| Crystal | Case | Functional | Remark | Segregation energy relative to the most stable bulk Rh site (negative = bound) [eV] |
|---|---|---|---|---|
| fcc Rh asymmetric Σ75 grain boundary (3 4̄ 0)/(2 1̄1 10) (52.2°) with interstitial O | rank 3 among 164 sites, lowest MLIP energy first, solute density 0.92 nm⁻² | RPBE | not checked against measurements | -1.43 |